1. ordered Ba2Zr0.5Ti0.5SnO6 in I4/mmm: PBE shear modulus (Hill average) 92.10 GPa, Young's modulus (Hill average) 228.2 GPa, highest zone-centre vibration of the computed cell 722.5 cm⁻¹, energy of mixing from Ba2TiSnO6 and Ba2ZrSnO6 in the P4/mmm structure -1.484 meV/atom
2. Nb2Si3C5 in R3m: MACE-MPA-0 (machine-learned potential) shear modulus (Hill average) 79.82 GPa, Young's modulus (Hill average) 207.7 GPa, elastic constant C11 301.6 GPa, elastic constant C12 116.3 GPa, elastic constant C13 118.7 GPa, elastic constant C33 258.6 GPa
3. FePdNi2 in I4/mmm: EAM (force field) shear modulus (Hill average) 48.68 GPa, Young's modulus (Hill average) 131.6 GPa, elastic constant C11 179.4 GPa, elastic constant C12 132.6 GPa, elastic constant C13 133.2 GPa, elastic constant C33 174.7 GPa
4. ordered GaP0.2As0.8 in R3m: PET-OMat-S (machine-learned potential) shear modulus (Hill average) 39.83 GPa, Young's modulus (Hill average) 98.60 GPa, elastic constant C11 122.6 GPa, elastic constant C12 36.42 GPa, elastic constant C13 28.85 GPa, elastic constant C33 130.9 GPa
5. Mg-Al compound MgAl4 in C2/m: MEAM (force field) shear modulus (Hill average) 24.71 GPa, Young's modulus (Hill average) 65.89 GPa
6. NbTaPN in P1: PET-MAD-S 1.6 (machine-learned potential) shear modulus (Hill average) 132.9 GPa, Young's modulus (Hill average) 332.4 GPa, highest zone-centre vibration of the computed cell 517.0 cm⁻¹, energy of mixing from TaNbP2 and TaNbN2 in the Imm2 structure 353.2 meV/atom, Poisson's ratio (Hill average) 0.251, longitudinal speed of sound in a polycrystal 6.394 km/s
7. ordered In0.75Ga0.25P in P-43m: PBEsol shear modulus (Hill average) 36.26 GPa, Young's modulus (Hill average) 92.88 GPa, energy of mixing from InP and GaP in the F-43m structure 16.00 meV/atom, Poisson's ratio (Hill average) 0.281, Vickers hardness (empirical estimate) 5.475 GPa, longitudinal speed of sound in a polycrystal 5.054 km/s
8. ScNbSi2 in Pmn21: PBEsol (remark: doubtful) shear modulus (Hill average) 101.2 GPa, Young's modulus (Hill average) 247.1 GPa, Poisson's ratio (Hill average) 0.221, longitudinal speed of sound in a polycrystal 7.519 km/s, transverse speed of sound in a polycrystal 4.501 km/s, elastic Debye temperature 586.9 K
9. Ta-Mo compound Ta3Mo in Fm-3m: PET-MAD-S 1.6 (machine-learned potential) shear modulus (Hill average) 55.30 GPa, Young's modulus (Hill average) 148.9 GPa, energy of mixing from Mo and Ta in the Im-3m structure -74.55 meV/atom, Poisson's ratio (Hill average) 0.346, longitudinal speed of sound in a polycrystal 3.926 km/s, transverse speed of sound in a polycrystal 1.905 km/s
10. Se (elemental selenium) in C2: r²SCAN+D3(BJ) shear modulus (Hill average) 10.80 GPa, Young's modulus (Hill average) 27.28 GPa, Poisson's ratio (Hill average) 0.263; vs experimental value: Se (amorphous): shear modulus 3.7 GPa, Young's modulus 10 GPa, Poisson's ratio 0.331 (298 K)
11. Hg2ZnS3 (mercury zinc sulfide) in Imm2: Stillinger-Weber (force field) shear modulus (Hill average) 20.77 GPa, Young's modulus (Hill average) 56.72 GPa, highest zone-centre vibration of the computed cell 434.0 cm⁻¹, Poisson's ratio (Hill average) 0.365, longitudinal speed of sound in a polycrystal 3.818 km/s, transverse speed of sound in a polycrystal 1.759 km/s
12. ordered Mg0.2Cd0.2Zn0.6Se in Imm2: PET-OMat-S (machine-learned potential) shear modulus (Hill average) 21.84 GPa, Young's modulus (Hill average) 57.28 GPa, Poisson's ratio (Hill average) 0.311, longitudinal speed of sound in a polycrystal 4.100 km/s, transverse speed of sound in a polycrystal 2.145 km/s, elastic Debye temperature 242.8 K
13. Cd2PI in R3m: PBEsol shear modulus (Hill average) 8.56 GPa, Young's modulus (Hill average) 23.28 GPa, elastic constant C11 67.74 GPa, elastic constant C12 37.02 GPa, elastic constant C13 10.02 GPa, elastic constant C33 31.19 GPa
14. NbWTe4 (niobium tungsten telluride) in P-6m2: rev-vdW-DF2 shear modulus (Hill average) 26.80 GPa, Young's modulus (Hill average) 65.68 GPa, elastic constant C11 108.3 GPa, elastic constant C12 33.72 GPa, elastic constant C13 16.36 GPa, elastic constant C33 46.44 GPa
15. ordered GaAs0.2Sb0.8 in R3m: PET-OMAD-S (machine-learned potential) shear modulus (Hill average) 27.70 GPa, Young's modulus (Hill average) 70.34 GPa, elastic constant C11 92.69 GPa, elastic constant C12 32.23 GPa, elastic constant C13 26.79 GPa, elastic constant C33 101.7 GPa
16. Ni-Fe-Pd-Co compound Ni3FePd5Co3 in P31m: PET-OMat-S (machine-learned potential) shear modulus (Hill average) 66.20 GPa, Young's modulus (Hill average) 173.3 GPa, highest zone-centre vibration of the computed cell 251.9 cm⁻¹, energy of mixing from NiFe2Co and NiPd2Co in the P-6m2 structure -26.04 meV/atom
17. Bi2Sb4Te9 in C2/m: PET-OMat-S+D3(BJ) (machine-learned potential) shear modulus (Hill average) 16.27 GPa, Young's modulus (Hill average) 42.04 GPa
18. Sn3N4 (tin(IV) nitride) in P31c: SevenNet-0+D3(BJ) (machine-learned potential) shear modulus (Hill average) 38.72 GPa, Young's modulus (Hill average) 102.4 GPa, elastic constant C11 152.3 GPa, elastic constant C12 76.36 GPa, elastic constant C13 63.48 GPa, elastic constant C33 151.1 GPa; vs experimental value: Sn3N4 (γ, spinel, Fd-3m): shear modulus 64 GPa (nanoindentation)
19. ordered Al0.5In0.25Ga0.25P in Pm: GFN1-xTB (tight binding) shear modulus (Hill average) 33.39 GPa, Young's modulus (Hill average) 86.53 GPa, Poisson's ratio (Hill average) 0.296, Vickers hardness (empirical estimate) 5.041 GPa, longitudinal speed of sound in a polycrystal 5.901 km/s, transverse speed of sound in a polycrystal 3.177 km/s
20. TiSnSi2O8 in Pm: SevenNet-0 (machine-learned potential) shear modulus (Hill average) 121.7 GPa, Young's modulus (Hill average) 312.0 GPa, highest zone-centre vibration of the computed cell 856.5 cm⁻¹, energy of mixing from SnSiO4 and TiSiO4 in the Pmn21 structure 4.648 meV/atom
21. ordered Cd0.5Zn0.5O in P-4m2: MACE-MPA-0 (machine-learned potential) shear modulus (Hill average) 26.70 GPa, Young's modulus (Hill average) 74.04 GPa, elastic constant C11 163.1 GPa, elastic constant C12 63.43 GPa, elastic constant C13 99.61 GPa, elastic constant C33 128.0 GPa
22. Au-Cu-Sn compound AuCu5Sn6 in P-3m1: PET-MAD-S 1.6 (machine-learned potential) shear modulus (Hill average) 28.55 GPa, Young's modulus (Hill average) 76.89 GPa, elastic constant C11 112.6 GPa, elastic constant C12 79.08 GPa, elastic constant C13 53.90 GPa, elastic constant C33 153.9 GPa
23. CoCu5S8 (cobalt copper sulfide) in R-3m: SevenNet-0 (machine-learned potential) shear modulus (Hill average) 20.69 GPa, Young's modulus (Hill average) 58.24 GPa, highest zone-centre vibration of the computed cell 378.4 cm⁻¹, energy of mixing from Co3S4 and Cu3S4 in the Fd-3m structure -5.348 meV/atom, Poisson's ratio (Hill average) 0.407, longitudinal speed of sound in a polycrystal 5.374 km/s
24. Ag2ZnSnO4 in C2/m: MACE-MPA-0 (machine-learned potential) shear modulus (Hill average) 34.26 GPa, Young's modulus (Hill average) 92.76 GPa, Poisson's ratio (Hill average) 0.354, longitudinal speed of sound in a polycrystal 4.727 km/s, transverse speed of sound in a polycrystal 2.249 km/s, elastic Debye temperature 310.9 K